According to PBEsol, V4CN3 [Pm-3m, No. 221] (at 7.5 GPa) has a ν (Hill average) of 0.262, a longitudinal sound velocity vl (polycrystalline) of 10.10 km/s, a polycrystalline shear wave velocity of 5.732 km/s and a Debye temperature from elastic wave velocities of 936.0 K.
According to PBE, zinc-blende GaBi has a ν (Hill average) of 0.273, a longitudinal sound velocity vl (polycrystalline) of 2.986 km/s, a polycrystalline shear wave velocity of 1.668 km/s and a Debye temperature from elastic wave velocities of 171.4 K.